Computed values

A Fe atom (in FeHS; bonded to S, and to 2 O of the surface) of the adsorbed product of the step O-Fe(C5H5)* + H2S → O-Fe(SH)* + CpH (earlier: FeCp2 binds at O-H and loses Cp as CpH) on (101) surface of α-cristobalite SiO2 with a single-silanol density of 4.9 nm⁻² (adsorption density 0.61 nm⁻²) was studied in HSE06 ΔSCF on r2SCAN+rVV10 geometries (remark: its lab check passed, but had no case like this; its calibration, in a metal, may not carry over; the product may have lower forms; less sure, as electrons probably drifted into a level that the hole pulls down; about the mean of a spin-split line; functionals disagree widely; less sure for a transition metal in a compound), where its Fe 2p3/2 BE (vs. E_vac of the adsorbate-free surface, one-point calibration to experiment) equals 716.46 eV.